Simulation summary

Within transition-state theory on HSE06-D3(BJ)//r2SCAN+rVV10, the reaction O-H* + Mo(PhEt)2 → O-Mo(PhEt)(PhEt·H)* (Mo(PhEt)2 = bis(ethylbenzene)molybdenum) at a full inhibitor layer of bis(dimethylamino)dimethylsilane (bound by SiMe2(NMe2)2 + H* → SiC4H12N* + C2H7N; 2.1 per nm²) on non-crystalline SiO2 with 4.1 surface OH groups per square nanometer (at a gas pressure of 10 Pa, in a 1.45 nm² simulation cell) (remark: not checked against measurements; one patch of a glass that a learned potential made; the slab has a lower form; with estimated vibrations) is found to have a log10 of the rate constant of the reaction from the adsorbed state in s⁻¹ (250 °C) of -12.6.
Within optB86b-vdW, an antiparallel bilayer of MoSe2 in AbA BaB stacking (stacking written from the bottom layer up, anion sites capitalized) (remark: not checked against measurements) is found to have a valence band maximum relative to the vacuum above of -5.331 eV and a conduction band minimum relative to the vacuum above of -4.139 eV.
Within r2SCAN on r2SCAN+rVV10 geometries, the reaction Si-O + HF → Si-F + H-O of one molecule with one Si-O bond in BPSG with an atomic ratio B:P:Si = 3:2:14 (modeled as Si28B6P4O75) (for cleavage of one 1.63 Å bond selected for a low transition-state energy, where the attacked Si has 4 O neighbors and the departing O has 2 Si neighbors, with an Si–O–Si angle of 126°) (remark: barely checked against measurements; the glass is a bond-switching model; probably about 0.2 eV too low, to judge by coupled cluster on molecules; the highest of 2 saddles) is found to have a transition-state energy (relative to the free gas and the empty glass) of 0.64 eV and an activation barrier (from the molecule's lowest state beside the bond) of 0.81 eV.
Within r²SCAN, an isolated [100] nanowire with a diameter of 1.2 nm, made of CoSi2 (Fm-3m) (48 atoms per unit cell, composition Co16Si32) (remark: this method missed its lab check on elements' work functions; magnetic here, unlike the bulk, perhaps spuriously) is found to have a work function of 4.54 eV.
The reaction O-H* + HfI4 → O-HfI3* + HI (first ligand exchange) on hydroxylated m-HfO2(-111) with 2.3 terminal and 2.3 bridging OH groups per nm² (1.31 nm² surface cell) was studied in RPBE//r2SCAN+rVV10 (remark: not checked against measurements; other bonds change too), where its adsorption energy before reaction (negative if bound) equals -0.14 eV.
Within r2SCAN ΔSCF on r2SCAN+rVV10 geometries, a surface Zr atom (bonded to 6 O, and to O of the adsorbate; 0.8 Å below the adsorbate-free surface's top heavy atom; one of 2 alike) beside intact adsorbed HCOOH on pristine monoclinic ZrO2(-111) (θ = 0.75 nm⁻²) (remark: its lab check passed, but had no case like this; its calibration, in a metal, may not carry over; at best metastable, as a reacted form is lower; less sure for a transition metal in a compound) is found to have a core-level Zr 3d5/2 binding energy (from the vacuum level of the adsorbate-free surface, calibrated to one measured line) of 186.65 eV.
the gas-phase reaction Al(MeCp)I2 → AlHI2 + cyclo[C(CH2)CHCHCHCH] was studied in transition-state theory on ωB97M(2)//PBE0-D3(BJ) with Lindemann falloff (remark: the same calculation in ωB97M-V missed its lab check on main-group rates; a bond opens before this saddle, over an unknown barrier), where its log10 of an upper bound on the rate constant in s⁻¹ (300 °C, in 100 Pa of N2) equals -6.9.
the aqueous cleavage of the Si-O bond of SiF3-OSi(OH)3 (a cluster model of SiO2) by water (helped by H2SO4) (3 further explicit waters, etchant at 1 mol/L, its parts already together, associative path) was studied in B3LYP-D4/C-PCM (remark: this method missed its lab check), where its Gibbs energy rise at 25 °C (between the two points that set ωB97M-V's barrier) equals 41.3 kJ/mol.
thermal ALD of Ru on Ru(10-15) from Ru(C6H6)(chd), then O2, then H2 (doses: 10 Pa for 2 s then 100 Pa for 10 s then 100 Pa for 10 s, with 5 s purges, chd: 1,3-cyclohexadiene) was studied in a mean-field microkinetic model on RPBE//rev-vdW-DF2 (worse than guessing on published processes) (remark: this model missed its lab check; every site acts as a step edge in the model; the precursor already loosens a ligand as it lands; the model has no sink for the precursor's carbon, so any that stays limits growth; etching; that may be false, as this functional puts deposition too far uphill; etching may be this functional's error), where its net Ru growth per cycle (300 °C) equals -170 atoms/nm².
The reaction PH3(g) → PH2* + H* (dissociative adsorption; PH2 goes to the Si atom and H to the Ge atom) at the two atoms of one dimer (bare Si and bare Ge) on clean Si0.75Ge0.25(001)-(2×1) surface of a layer commensurate with the silicon lattice (−1.0% in-plane strain) (2.36 nm² surface cell) was studied in HSE06-D3(BJ)//r2SCAN+rVV10 (remark: r2SCAN+rVV10 missed its lab check on barriers; one random arrangement of the alloy), where its activation barrier (from the adsorbed state) equals 1.00 eV, its transition-state energy (relative to the separated reactants) equals -0.41 eV and its reverse barrier equals 1.53 eV.
gaseous MoO2(acac)2 (name: bis(acetylacetonato)dioxomolybdenum) was studied in ωB97X-D3(BJ), where its Hirshfeld charge on the Mo atom equals 0.93 e, its Hirshfeld charge on each lone O on the central Mo equals -0.34 e and its Hirshfeld charge on each acetylacetonato ligand equals -0.12 e.
O3 adsorbed on bare rutile TiO2(110) (coverage 0.87 per nm², intact) was studied in RPBE-D3//r2SCAN+rVV10 (remark: the gap nearly closes, so it's sensitive to the cell and method; depends on the slab's thickness), where its adsorption energy (negative if bound) equals -0.40 eV.
the perovskite polymorph of LaAlO3 (film orientation: (001), biaxial strain: -3%, SG: I4/mcm, axes: pseudocubic, a ≤ b) was studied in r2SCAN+rVV10 (remark: this method missed its lab check; r2SCAN+rVV10 missed a lab check of how strain shifts anatase's soft mode), where its soft-mode frequency along a equals 206 cm-1, its soft-mode frequency along b equals 206 cm-1, its soft-mode frequency along c equals 192 cm-1, its soft-mode share of the ionic permittivity along a equals 0.74, its soft-mode share of the ionic permittivity along b equals 0.74 and its soft-mode share of the ionic permittivity along c equals 0.78.
Within PBEsol, W substituting for Ru at the Σ3 (112)[1-10] symmetric tilt grain boundary in CsCl-type RuAl (1.15 solute atoms per nm²) (remark: not checked against measurements) is found to have a segregation energy from the same sort of site in bulk RuAl (negative if bound) (most stable site) of -0.72 eV.
Within r2SCAN-D4//ωB97X-D3(BJ), cleavage of the IrCl3–NH2 bond in gas-phase IrCl3(NH2) (remark: not checked against measurements) is found to have a bond dissociation energy at 0 K of 2.68 eV.
substitutional F at the O site in an amorphous HfO2 stack between TiN(001) electrodes with 5.2 extra O/nm² (interface 1, a-HfO2 side, 9.5 Å from the electrode's surface plane, site bonded to 4 Hf, 8.6×10¹³ /cm²) was studied in LAK (remark: one site in one model; includes a wider rearrangement of the stack; not checked against measurements), where its formation energy at the electrode's Fermi level (against F2 molecules and O2 molecules) equals -0.61 eV.